First-principles data

According to r2SCAN meta-GGA, Li$_2$SiN$_2$ in Ibam, #72 has a magnetic moment of 0.00 μB per atom. At the r2SCAN meta-GGA level, ArTiH$_2$Se$_4$ in Pmn2$_1$, #31 (element: Se) shows a mean screening shift of Se 3d5/2 of 0.69 eV.